At the HSE06 level, V4Al2O9 in C2/c shows an ε∞ of 4.79, an optical refractive index of 2.19, a linear birefringence of 0.096, an electronic zero-frequency reflectivity R(0) of 0.139 and an electronic polarizability αe of 19.2 Å³ per formula unit. According to r2SCAN, GaCu2BS4 in I-4 (remark: signs depend on the cell's orientation) has a linear electro-optic coefficient r51 of 1.55 pm/V, a linear electro-optic coefficient r13 of 1.42 pm/V, a linear electro-optic coefficient r41 of 1.23 pm/V and a linear electro-optic coefficient r63 of 0.58 pm/V.